Crystal & Symmetry & System & Theory & E_vac − E_F [eV] \\
\hline
Pd9Pb & Cmmm & (131) surface & r2SCAN & 4.72 \\
(023) Ti4MnN2 surface & Cmcm, No. 63 & - & r2SCAN & 3.95 \\